DFT results

| Crystal | Space group | System | Functional | Directionally averaged tensile surface stress [N/m] |
|---|---|---|---|---|
| ZrIn2(001) | I41/amd | In termination above Zr | DFT (r2SCAN) | 2.3 |
| enargite (Cu3AsS4) | - | (010) surface plane, CuAsS2 termination above Cu2S2 | DFT (r2SCAN) | 1.3 |
| Pr3Tl5(111) | Cmcm | Pr termination above Pr and 2 Tl | DFT (r2SCAN) | 1.3 |
| BaPd2S4(001) | P21/m | half a plane of Ba2S2 termination above S | DFT (r2SCAN) | 0.0 |
| A15 Zr3Sn | Pm-3n | (211) surface, ending in Zr over ZrSn | DFT (r2SCAN) | 1.8 |
| filled skutterudite BaPt4Ge12(100) | - | half a plane of Pt termination above 4 Ge | DFT (r2SCAN) | -0.5 |
| PrCo2B2C(001) | I4/mmm | half a plane of PrC termination above B | DFT (r2SCAN) | -0.9 |
| Zr2NiAs2 | P63/mmc | (0001) surface, ending in half a plane of As over Zr | DFT (r2SCAN) | 0.6 |
| Ni3Pt(010) | Pmmm | half a plane of Ni termination above NiPt | DFT (r2SCAN) | 1.5 |
| BaGaAlTe4 | P4/nbm | (210) surface, ending in BaTe (out of BaGaAlTe2) over Te, GaAlTe (out of BaGaAlTe2) and Te | r2SCAN+rVV10 | 0.1 |
| Mn2CoGe | Imm2 | (010) surface, ending in Mn2CoGe over Mn2CoGe | DFT (r2SCAN) | 2.6 |
| Pb2PdBr6(100) | P21/c | Br termination above Pb | r2SCAN+rVV10 | 0.5 |
| Sc2ZrZnN | P4/mmm | (101) surface, ending in half a plane of ScZr over ScZnN | DFT (r2SCAN) | 2.2 |
| Na4CoO4(110) | P-1 | Na termination above O | r2SCAN+U | 0.2 |
| B19 TiPt(001) | - | Pt termination above Ti | DFT (r2SCAN) | 0.3 |
| Na(110) | Im-3m | Na termination above Na | DFT (r2SCAN) | 0.1 |